Calculated properties

CCl2Co2O3 (#11)
functional: HSE
calculated least direct gap: 3.36 eV

Ta2CrAl3 (R-3m)
functional: r²SCAN
Curie Weiss temperature: -712 K

Am2GeMoO8 (#82)
functional: r2SCAN shifted to the HSE06 gap
calculated onset above band gap: 0.16 eV
onset of direct absorption at 10 per μm: 2.85 eV
direct absorption at 589 nm: 0.00 per μm
efficiency of an ideal solar cell 0.5 μm thick by direct absorption: 11.1 %

Ga2O3 (Pbcn)
functional: GW (G0W0@r2SCAN)
calculated least direct gap: 5.01 eV
quasiparticle weight at valence top: 0.79
quasiparticle weight at conduction bottom: 0.84
calculated band gap with spin-orbit coupling: 4.82 eV
calculated least direct gap with spin-orbit coupling: 5.01 eV
experimental value: Ga2O3 (β, C2/m): smallest direct gap 4.9 eV (ARPES); Ga2O3 (β, monoclinic): band gap 4.6 eV (direct, approximate)

Co2Sn2Ti (#59)
functional: r²SCAN
calculated band gap: 0.00 eV

CaPt5Sn2 (Immm)
functional: r²SCAN
interband ε2 (3 eV): 9.1
interband ε2 (5 eV): 6.5

LaNi2SbSn (#129)
functional: r²SCAN
states at the Fermi level per eV per atom of its element (Sb 5p): 0.33

AlIn2PdPt2Zr3 (#38)
functional: r²SCAN
elastic constant (C11): 180 GPa
elastic constant (C12): 109 GPa
elastic constant (C13): 126 GPa
elastic constant (C22): 246 GPa
elastic constant (C23): 95.0 GPa
elastic constant (C33): 238 GPa

Ag2F6Pd (#136)
functional: r²SCAN
electrons per atom (filled shells, Ag 4d): 9.8
band centre from the valence band top (filled shells, Ag 4d): -1.03 eV
electrons per atom (filled shells, Pd 4d): 7.7
band centre from the valence band top (filled shells, Pd 4d): -3.85 eV
electrons per atom (filled shells, F 2p): 5.6
band centre from the valence band top (filled shells, F 2p): -4.15 eV

CdFeO4Sn (#74)
functional: r2SCAN+U
states at Fermi level with spin-orbit coupling: 0.04 per eV per atom

Mg14CoCrO16 (Pmmm)
functional: r2SCAN+U
mean Bader charge (Mg): 1.74 e
mean Bader charge (Co): 0.93 e
mean Bader charge (Cr): 1.67 e
mean Bader charge (O): -1.69 e

CaSeO3·6H2O (#146)
functional: r2SCAN+SOC
valence spin splitting: 1 meV
conduction spin splitting: 39 meV
conduction spin splitting coefficient α: 0.14 eV Å

Hg2ORb4 (#12)
functional: r²SCAN
states at the Fermi level per eV per atom of its element (Hg 5d): 0.002
states at the Fermi level per eV per atom of its element (O 2p): 0.063

AuNbRu2 (#123)
functional: r²SCAN
states at the Fermi level per eV per atom of its element (Nb 4d): 0.21
states at the Fermi level per eV per atom of its element (Ru 4d): 0.79
states at the Fermi level per eV per atom of its element (Au 5d): 0.14

ordered Mg0.5Zn0.5Te (#26)
functional: r2SCAN+rVV10
mean electron mass: 0.19 electron masses

C13H8CuN4O6 (#2)
functional: r2SCAN+rVV10
volume: 9.7 Å³ per atom